First-principles data

According to r2SCANh, Mg2Ga2(CN2)5 (P1) has an ε_s of 8.6.

According to HSE, Ba2MgB3C3O9N3 (R3) has an ε_s of 8.2.

According to PBE0, calcite-type AlBO3 has an ε_s of 8.2.

At the r²SCAN level, Ba3SiO5 (I4/mcm) shows an ε_s of 23.0.

According to HSE06+D3, Bi2S3 (Pnma) has an ε_s of 64.8. When it is measured, the static permittivity is 100 (single crystal).

According to HSEsol, MgSnAsP (I212121) has an ε_s of 10.9.

At the r²SCAN level, SrZn2O3 (Imm2) shows an ε_s of 11.3.

At the r2SCAN+rVV10 level, K2NaSbSeS3 (Cm) shows an ε_s of 7.6.

At the r²SCAN level, La9Sc7O24 (P-1) shows an ε_s of 37.9.

At the r2SCANh level, Cd3Ga2Ti3O12 (P1) shows an ε_s of 47.7.

According to HSE, LuB3O6 (P63/mmc) has an ε_s of 4.7.

At the r²SCAN level, PbIn2S4 (Pnma) shows an ε_s of 50.7.

At the r2SCAN+U level, NaVO3 (Amm2) shows an ε_s of 25.1. As measured, NaVO3 (C2/c) has a static permittivity of 17 (single crystal, along c).

According to r2SCANh, orthorhombic ZnTa2O6 has an ε_s of 38.5. Experiment gives ZnTa2O6 (Pbcn) a static permittivity of 38 (ceramic, microwave frequency).

According to r²SCAN, BS (R-3) has an ε_s of 5.9.

According to r²SCAN, ScGaO3 (R3c) has an ε_s of 17.0.

At the r2SCANh level, triclinic WO3 shows an ε_s of 44.6. Experimentally, WO3 (P21/c) has a static permittivity of 300.

At the r2SCAN+U, with HSE06's ε∞ level, AlCrO2(OH)2 (Pm) shows an ε_s of 9.6.

At the r²SCAN level, Mg6Hf2N6ClF (Fm-3m) shows an ε_s of 43.5.

At the r²SCAN level, LiCaCuSiS4 (P21/c) shows an ε_s of 11.0.

According to r²SCAN, Ta3Rh3Sb4 (I-43d) has an ε_s of 100.7.

According to r²SCAN, YAl3N4 (P63mc) has an ε_s of 10.4.

According to r²SCAN, PbLaBi3Nb2O11Te (P21) has an ε_s of 99.3.

At the r2SCAN+U, with HSE06's ε∞ level, pseudolyonsite (Cu3V2O8) shows an ε_s of 9.8.